Q: What does WC give for Ga3PAsSb (P3m1) (remark: doubtful: it includes the strain energy of another functional's geometry)?
A: The energy of formation is -0.22 eV per atom.

Task: estimate the DFT-PBEsol result for LiNiP2O7 (C2) ((100)-plane biaxial strain: +0.8%).
Answer: net moment 0.09 μB per atom